r2SCAN predicts that Cs3PdH5 in P4/mbm has a highest phonon frequency of 1871 cm-1.

r2SCAN predicts that HfTiN2 in I41/amd (remark: without LO-TO splitting) has a highest zone-center phonon of 555 cm-1.

r²SCAN+U and HSE06 gives NiMnO2(OH) in Cmc21 an elastic constant (C44) of 54.8 GPa, an elastic constant (C55) of 57.8 GPa and an elastic constant (C66) of 64.3 GPa.

r2SCAN predicts that Cs₂Al₂O(AsO₄)₂ in P1̄ has a nearest neighbours (As–O) of 1.64 Å, a nearest neighbours (Al–O) of 1.69 Å and a nearest neighbours (Cs–O) of 3.00 Å.